Simulation summary

With one-shot HSE06 on r²SCAN+rVV10 orbitals and geometries, we obtain for a freestanding rutile-type TiO2 (P42/mnm) nanosheet with (100) faces and a thickness of 6 cation layers (2×2 slab model with a 54 Å² cross section, 5 H2O added to each of its two faces) (remark: not checked against measurements; these methods wrongly put other TiO2 phases below rutile) a total energy referenced to the bulk P42/mnm rutile phase and isolated H2O molecules (T = 0 K) of -96.5 meV per cation.